Crystal, Symmetry, System, Theory, Remark, Result
hexagonal Ag3 Pt1, "P63/mmc, hexagonal", P63/mmc symmetry prior to optimization, PBEsol, -, density of states within about 0.2 eV of the Fermi level 0.297 states/eV per atom; shear modulus (Hill average) 31.60 GPa; Young's modulus (Hill average) 87.68 GPa; energy relative to the I4/mmm structure 163.4 meV/atom; Poisson's ratio (Hill average) 0.387; longitudinal speed of sound in a polycrystal 3.759 km/s
tetragonal Bi1 Gd2 O2, "I4/mmm, tetragonal", (001) plane strained biaxially by -2%, LDA+U+SOC, -, magnetic moment 2.78 μB/atom
orthorhombic As5 Ga3 Sb2, "Imm2, orthorhombic", -, revTPSS, -, electron effective mass 0.18 m_e
hexagonal Ga3 La5, "P63/mcm, hexagonal", -, PET-OMAD-S (machine-learned potential), -, lowest optical phonon at the zone centre (negative if imaginary) -77.45 cm⁻¹
orthorhombic Ge3 Se1 Te2, "Pmmn, orthorhombic", [100] axis strained uniaxially by +1.2%, r2SCAN, -, calculated band gap 0.40 eV
orthorhombic Mo1 Nb2 Ti1, "Immm, orthorhombic", -, HSE06, -, calculated band gap 0.00 eV
tetragonal Hf2 Mn1 Pt9, "I4/mmm, tetragonal", -, PBEsol+DMFT, not the ground state, largest lasting moment of a d shell in the paramagnet 4.054 μB; largest instantaneous moment of a d shell 4.134 μB
trigonal Be1 Hg1 Mg1 S3, "P3m1, trigonal", -, PET-MAD-S 1.6+D3(BJ) (machine-learned potential), -, bulk modulus 65 GPa